crystal & symmetry & case & theory & remark & net spin magnetic moment per cell [μB] & maximum local spin moment [μB] \\
\hline
B3Si & C2/m & zinc atom occupying a boron lattice site (site 4 of 4), on 1 of 48 sublattice sites & PBEsol+D3(BJ) & doubtful: the moment doesn't fit the electron count, so bands are partly filled on this k-mesh & 0.641 & 0.102 \\